The band of the Hf-N stretch of N bonded to two C and Hf (mixed with the rock of CH3 bonded to N; symmetric N-C stretch of CH3 bonded to N; 2 modes per cell) at the reacting site after the step B-O-H* + Hf(NMe2)4 → B-O-Hf(NMe2)3* + HNMe2 (earlier: BCl3 binds at O-H and loses Cl as HCl, then H2O replaces the grafted group's Cl with OH, releasing HCl (twice)) on α-cristobalite SiO$_2$(101) with a single-silanol density of 4.9 nm⁻² (cell area 1.6 nm²) was studied in rev-vdW-DF2 (remark: such values missed their lab check in r2SCAN+rVV10; the product may have lower forms), where its intensity-weighted band centre (harmonic) equals 523 cm-1.

Within r²SCAN+rVV10, the band of the N-H stretch of hydrogen-bonded NH bonded to Mo and Si (one mode per cell) at the reacting site after the step N-H* + Mo(NtBu)2(NMe2)2 → N-Mo(NtBu)2(NMe2)* + HNMe2 on (0001) face of beta-Si$_3$N$_4$ carrying 6.0 NH$_2$ sites and 6.0 NH sites per nm² (cell area 1.5 nm²) (remark: such values missed their lab check in r2SCAN+rVV10; the product may have lower forms) is found to have a harmonic frequency of 3341 cm-1 and a harmonic frequency with H replaced by D of 2439 cm-1.